First-principles data

PET-OMat-S (machine-learned potential) gives monoclinic ordered PdGe0.5Si0.5 in P2_1/m (+2.4% biaxial (001) strain at constant perpendicular cell length) a strain energy of 15.97 meV/atom and a mean in-plane stress (negative in compression) of 6.201 GPa.